[HSE06 + spin-orbit coupling] Mg₀.₂₅Zn₀.₇₅Se/Sn₀.₁₂₅Ge₀.₈₇₅ heterojunction, (110) orientation, at the in-plane lattice constant of GaAs (remark: this method failed a lab check: barrier for electrons): conduction band discontinuity ΔEc (positive if higher in the second layer) = -0.304 eV
[HSE06 + spin-orbit coupling] Cd₀.₈₁₂₅Zn₀.₁₈₇₅Se/Zn₀.₁₂₅Cd₀.₈₁₂₅Mg₀.₀₆₂₅S₀.₄₃₇₅Se₀.₅₆₂₅ heterojunction, (001) orientation, at the in-plane lattice constant of Zn₀.₂₅Cd₀.₇₅Se: conduction band discontinuity ΔEc (positive if higher in the second layer) = 0.102 eV, valence band discontinuity ΔEv (positive if higher in the first layer) = 0.198 eV, calculated energy gap of the first layer = 1.49 eV, calculated energy gap of the second layer = 1.79 eV
[a dielectric-dependent hybrid + spin-orbit coupling] β-Ga₁.₇₅Al₀.₂₅O₃/β-AlGa₀.₅In₀.₅O₃ heterojunction, (2̄01) orientation, at the in-plane lattice constant of β-Ga₂O₃: conduction band discontinuity ΔEc (positive if higher in the second layer) = 0.132 eV, calculated energy gap of the first layer = 5.25 eV, calculated energy gap of the second layer = 5.13 eV
[HSE06 + spin-orbit coupling] GaAs/In₀.₁₈₇₅Al₀.₅Ga₀.₃₁₂₅P heterojunction, (110) orientation, at the in-plane lattice constant of GaAs: conduction band discontinuity ΔEc (positive if higher in the second layer) = 0.107 eV, valence band discontinuity ΔEv (positive if higher in the first layer) = 0.676 eV, calculated energy gap of the first layer = 1.30 eV, calculated energy gap of the second layer = 2.09 eV